First-principles data

According to HSE06 hybrid DFT, BaMg6Al2 [P4/mmm] has a density of states within about 0.4 eV of the Fermi level of 0.373 states/eV per atom.
According to r2SCAN+SOC, Sb substituting for Cu in infinite-layer SrCuO2 [P4/mmm] (25% Sb) (remark: doubtful: the average over energy may be far from the value at the Fermi level itself, and can even change the other way) has a density of states within about 0.4 eV of the Fermi level of 0.161 states/eV per atom.